Computed values

* TiSnO4 (space group I-4m2): r²SCAN+rVV10 net spin moment 0.00 μB/atom
* GaTl4LiO4 (space group I-4): r2SCAN meta-GGA net spin moment 0.00 μB/atom
* Sn3In5 (space group Pmma): r2SCAN meta-GGA net spin moment 0.00 μB/atom
* Na2PdCl4 (sodium tetrachloropalladate(II)) (space group P4/mmm): r²SCAN+rVV10 net spin moment 0.00 μB/atom
* Sr2BeWN4 (space group I-4): r2SCAN meta-GGA net spin moment 0.00 μB/atom
* Sn(NH2)2 (space group Cmc21): r²SCAN+rVV10 net spin moment 0.00 μB/atom
* TaZrB4 (space group P6/mmm): r2SCAN meta-GGA net spin moment 0.00 μB/atom
* UGa2O6 (space group P-31m): r2SCAN meta-GGA net spin moment 0.00 μB/atom
* HfRh6Si4 (space group P-6m2): r2SCAN meta-GGA net spin moment 0.00 μB/atom
* rhombohedral BFO: r2SCAN meta-GGA net spin moment 0.00 μB/atom [experiment: BiFeO3 (perovskite): saturation moment per atom 0.01 μB (in a saturating field, 5 K, weak ferromagnetism of canted antiferromagnet, epitaxial film, SQUID magnetometry)]
* InTlSiS4 (space group I222): r²SCAN+rVV10 net spin moment 0.00 μB/atom
* KBiTi2O6 (space group P4mm): GGA-PBEsol net spin moment 0.00 μB/atom